Calculated properties

PbCa2F6 (P-3m1, #164), (10-10) face, 6.8 Å film / PBE0@PBE / ionization potential 8.29 eV
B1 MgS, (001) face, 10.4 Å film / HSE06@PBE / ionization potential 6.27 eV
cotunnite-type CaH2 (Pnma), (010) surface, 3.5 Å film / PBE0@PBE / ionization potential 6.15 eV
zinc-blende InSb (F-43m, #216), (110) face, 4.7 Å film / PBE / ionization potential 4.80 eV [experimental value: ionisation energy = 4.77 eV (single crystal, (110) face, 300 K, p-type, 5e14 cm-3, photoelectric emission)]
ordered Si0.5Ge0.5O2 (C2221, #20), (110) face, 15.0 Å film / HSE06 / ionization potential 9.63 eV
InGaO3 (R-3, #148), (0001) face, 9.4 Å film / PBEsol / ionization potential 6.41 eV
MgO (Fm-3m), (110) surface, 14.9 Å film / LDA / ionization potential 4.97 eV [experimental value: MgO (Fm-3m): ionisation energy = 6.7 eV (MIES)]
ordered GaTe0.5Se0.5 (P-3m1, #164), freestanding sheet, 1 layer / PBE+D3(BJ) (remark: doubtful) / ionization potential 5.41 eV
WSTe (R3m, #160), freestanding sheet, 2 layers / vdW-DF (remark: doubtful) / ionization potential 3.19 eV
ordered Mg0.5Zn0.5O (P3m1, #156), (11-20) face, 9.9 Å film / HSE06@PBE / ionization potential 7.26 eV
Cd4As2S (P3m1, #156), (11-20) face, 8.9 Å film / PBE / ionization potential 5.06 eV
PbSi5C6 (P31m), (10-10) surface, 9.6 Å film / PBEsol / ionization potential 6.05 eV